Calculated properties

compound; symmetry; case; functional; result
PbSn2GeTe4; #8; temperature: 600, bands: hse06, carriers: electrons, doping: 19; AMSET without the carriers' screening of phonons (r²SCAN's bands fitted to HSE06's, with spin-orbit coupling); "mobility of electrons at 600 K by AMSET 209 cm²/(V s); mobility of electrons at 600 K by AMSET along the second-best axis 181 cm²/(V s); share of polar phonons in the pure crystal's scattering of electrons at 600 K 83 %; rate at which polar phonons scatter electrons in the pure crystal at 600 K 39.6 per ps; mobility with 10¹⁹ electrons per cm³ at 600 K by AMSET 193 cm²/(V s); conductivity with 10¹⁹ electrons per cm³ at 600 K by AMSET 310 S/cm"
MgHg5S6; #5; -; HSE06; volume 25 Å³/atom